First-principles data

amorphous HfO2 on amorphous InGa3Zn2O8, In atom (bonded to 3 O at 2.08 to 2.15 Å and 1 N at 2.17 Å; bonded to the added N; 6.0 Å into the amorphous InGa3Zn2O8 from the other interface) at N on O's site with added H (charge 0; 4.9 Å into the amorphous InGa3Zn2O8 from the interface) in a stack by HSE06 (remark: one small model of the interface; includes a wider rearrangement of the stack) → IAO-derived net atomic charge q(In) in the ground state 1.17 e
amorphous HfO2 on amorphous In3GaZn2O8, In atom (bonded to 5 O at 2.09 to 2.17 Å; 2.3 Å from the defect's centre; 1.8 Å into the amorphous In3GaZn2O8 from the interface) at an O vacancy (charge +2; 0.4 Å into the amorphous HfO2 from the interface) in a stack by HSE06 (remark: one small model of the interface; includes a wider rearrangement of the stack; atoms move off their sites) → IAO-derived net atomic charge q(In) in the ground state 1.18 e